Simulation summary

Compound & Symmetry & System & Theory & Remark & net spin moment [μB/atom] & expt. \\
\hline
Co4Ga3Ge & P4/mmm & (110) surface, 8.0 Å film & HSE12 & - & 0.78 & - \\
manganese phosphide Mn$_{3}$P & Cmcm & (001) slab, slab thickness = 8.6 Å & r2SCAN meta-GGA & not the ground state & 2.65 & - \\
cobalt nickel silicide CoNiSi & Pnma & (110) slab, slab thickness = 8.8 Å & DFT (PBEsol) & - & 0.08 & - \\
intermetallic RuIr$_{2}$Co & - & (100) slab, thickness ≈ 8 Å, indexed as {110} in the underlying tetragonal cell, Pt substituted for the outermost Ru & HISS & - & 0.93 & - \\
rubidium nickel oxide Rb$_{3}$NiO$_{2}$ & - & (100) slab, thickness ≈ 9 Å, K substituted for the outermost Rb & HSE06 hybrid DFT & - & 0.17 & - \\
intermetallic HfCo$_{2}$Ga$_{5}$ & I4/mmm & - & r2SCAN meta-GGA & - & 0.08 & - \\
intermetallic Co$_{2}$IrCu$_{2}$Al$_{3}$ & Pmm2 & - & r2SCAN meta-GGA & - & 0.22 & - \\
barium holmium tantalum oxide Ba$_{2}$HoTaO$_{6}$ & I4/m & - & SOGGA & - & 0.40 & - \\
intermetallic VCrFe$_{10}$Pd$_{4}$ & Cmmm & - & vdW-DF2 & doubtful & 1.23 & - \\
manganese iron tin fluoride MnFeSnF$_{6}$ & C2 & - & r2SCAN meta-GGA & - & 1.00 & - \\
FeIr2Pd & R-3m & (11-20) surface, 5.4 Å film & DFT (PBEsol) & - & 0.67 & - \\
iron indium boride Fe$_{6}$In$_{2}$B & P$\bar{6}$2m & - & HSE06 hybrid DFT & - & 1.86 & - \\
cobalt gallium germanide CoGaGe & - & (110) slab, film thickness ~10 Å, plane indexed on the ordered lattice, Mn replacing the outermost Co atoms & DFT (PBEsol) & - & 0.38 & - \\
intermetallic Ta$_{2}$MnFe(110) & Fm$\bar{3}$m & slab thickness = 4.3 Å & r²SCAN+SOC & - & 0.63 & - \\
francium rubidium manganese fluoride FrRbMnF$_{6}$ & F$\bar{4}$3m & (110) slab, slab thickness = 9.4 Å & HSE06 hybrid DFT & - & 0.33 & - \\
nickel cobalt germanide NiCo$_{2}$Ge$_{2}$ & P$\bar{6}$m2 & (11$\bar{2}$0) slab, slab thickness = 7.7 Å & r2SCAN meta-GGA & not the ground state & 0.63 & - \\
intermetallic FeCo$_{2}$Ni$_{2}$(11$\bar{2}$0) & R3m & slab thickness = 4.9 Å & r2SCAN meta-GGA & - & 1.69 & - \\
monoclinic MnGeO$_{3}$(001) & - & slab thickness = 7.7 Å & HISS & not the ground state & 1.00 & - \\
Hf3Mn2Pd & P4/mmm & (101) surface, 9.0 Å film & r2SCAN meta-GGA & - & 0.42 & - \\
intermetallic Fe$_{2}$NiPt & P4/mmm & - & DFT (PBEsol) & - & 1.60 & - \\
intermetallic VGa$_{3}$(100) & I4/mmm & slab thickness = 5.5 Å & DFT (PBEsol) & doubtful & 0.14 & - \\
Nb4Mn5Al & P4/mmm & - & r2SCAN meta-GGA & - & 0.18 & - \\
silver iron oxide AgFeO$_{2}$ & C2/c & (001) slab, slab thickness = 7.4 Å & HSE06 hybrid DFT & doubtful: the run may have ended in a false, metastable or unconverged electronic or spin state & 0.58 & - \\
intermetallic MnFeCoNi & I$\bar{4}$m2 & - & DFT (PBEsol) & - & 0.99 & MnFeCoNi (fcc, Fm-3m): saturation moment per atom 0.19 μB (as-cast, not at 0 K) \\
potassium osmium bromide K$_{2}$OsBr$_{6}$ & C2/m & (001) slab, slab thickness = 5.9 Å & vdW-DF-C09 & - & 0.22 & - \\
intermetallic Hf$_{8}$Co$_{4}$Cu$_{3}$Rh & I4/mmm & - & DFT (PBEsol) & - & 0.05 & - \\
GeTiTe3 & R-3 & sheet, 1 layer & rVV10+SOC & - & 0.07 & - \\
intermetallic Ba$_{2}$RhNi(11$\bar{2}$0) & R3m & slab thickness = 6.4 Å & BEEF-vdW & doubtful & 0.10 & - \\
manganese nickel germanide MnNi$_{4}$Ge & - & (100) slab, roughly 11 angstroms thick, using the ordered phase's crystallographic axes & r2SCAN meta-GGA & - & 0.83 & - \\
intermetallic CrIr$_{4}$ & - & (110) slab, around 8 Å thick, {210} surface in the parent cubic setting, substitutional Co on the outermost Ir sites & r2SCAN meta-GGA & - & 0.90 & - \\
rubidium lithium titanium chloride Rb$_{2}$LiTiCl$_{6}$ & P$\bar{3}$m1 & (10$\bar{1}$0) slab, slab thickness = 12.1 Å & r2SCAN meta-GGA & - & 0.10 & - \\
intermetallic Ti$_{3}$Co$_{2}$Al(110) & P4/mmm & slab thickness = 8.0 Å & DFT (PBEsol) & - & 0.00 & - \\